Calculated properties

formula & space group & system & functional & remark & result \\
\hline
akimotoite (MgSiO3) & R-3 & (11-20) surface, 4.7 Å film & PBE+D3 & doubtful: it includes the strain energy of another functional's geometry & surface energy 1.7 J m-2 \\
monoclinic Li$_{2}$SiGeO$_{5}$ & Cc, No. 9 & - & SevenNet-0+D3(BJ) (machine-learned potential) & - & bulk modulus B$_{0}$ 71 GPa \\
fcc Rh(001) & - & 9.5 Å film & PBEsol & - & near-Fermi-level density of states (DOS, window half-width ≈ 0.2 eV) 1.499 states/eV per atom \\
orthorhombic InScYN$_{3}$(010) & Imm2, No. 44 & 9.5 Å film & PBE & - & avg. NN distance r$_{NN}$ 2.279 Å; film thickness t from the outermost nuclear positions 7.136 Å; minimum nearest-neighbour distance 2.198 Å \\
monoclinic Sn$_{2}$HfSSe$_{5}$ & Cm, No. 8 & two-dimensional (2D) nanosheet, 2 layers & rev-vdW-DF2 & doubtful & conduction band minimum below the vacuum level 5.8 eV \\
cubic TlAs & F$\bar{4}$3m, No. 216 & - & MACE-MPA-0 (machine-learned potential) & - & E$_{f}$ 0.1 eV atom⁻¹ \\
monoclinic Zr$_{3}$Ti$_{3}$N$_{4}$ & Cm, No. 8 & - & PBEsol & - & average distance between Ti and its 3 nearest neighbours 2.079 Å \\
orthorhombic CdZn$_{2}$S$_{3}$ & Cmc2$_{1}$, No. 36 & - & PBE0 & doubtful: it includes the strain energy of another functional's geometry & formation energy referenced to the P63mc phases of CdS and ZnS 4.197 meV per atom \\